Simulation summary

perovskite SrHfO3 doped with La and K on the Sr site (1 and 1 per 8 formula units, respectively) (min-energy config. found, stress = 0, SG Pm, axes a_pc ≤ b_pc ≤ c_pc) was studied in DFT-PBEsol (remark: not checked against measurements), where its cell parameter a equals 4.068 Å, its lattice parameter b equals 4.070 Å, its lattice parameter c equals 4.080 Å, its unit-cell volume per formula unit (V/Z) equals 67.55 Å³, its mean interoctahedral B–X–B bond angle equals 156.9 deg and its max. cell-angle deviation from 90° equals 0.4 deg.

Within r2SCAN+rVV10, the 8-formula-unit SrTiO3 perovskite supercell with 2 Ca substituted for Sr and 2 Hf for Ti (single SQS, zero stress, space group P1, pseudocubic axes with a ≤ b ≤ c) (remark: not checked against measurements) is found to have a cell parameter a of 3.916 Å, a lattice parameter b of 3.917 Å, a lattice parameter c of 3.956 Å and a unit-cell volume per formula unit (V/Z) of 60.68 Å³.

Within DFT-PBEsol, rock-salt MgO with 1 Ti and 2 Li on Mg sites in a 16-formula-unit supercell (most favorable arrangement found, cell and ions relaxed, space group I4/mmm, referred to pseudo-cubic axes a ≤ b ≤ c) (remark: not checked against measurements) is found to have a cell parameter a of 4.177 Å, a lattice parameter b of 4.215 Å, a lattice parameter c of 4.215 Å and a unit-cell volume per formula unit (V/Z) of 18.55 Å³.

Within DFT (LDA), perovskite BaZrO3 with 1 Cd for Ba in 8 formula units (stress-free, space group Pm, pseudocubic axes a ≤ b ≤ c) (remark: not checked against measurements) is found to have a cell parameter a of 4.122 Å, a lattice parameter b of 4.136 Å, a lattice parameter c of 4.137 Å, a unit-cell volume per formula unit (V/Z) of 70.52 Å³, a mean interoctahedral B–X–B bond angle of 164.7 deg and a max. cell-angle deviation from 90° of 0.3 deg.